compound; space group; case; functional; DOS near E_F (about ±0.4 eV) [states/eV per atom]
titanium tantalum carbide (Ti3TaC3); Cmcm; ε_biax = +1.6% in the (010) plane, all other strains zero; r²SCAN+SOC; 0.365
nickel indium tin antimonide (Ni4In3Sn3Sb2); R3m; -; DFT-LDA; 0.417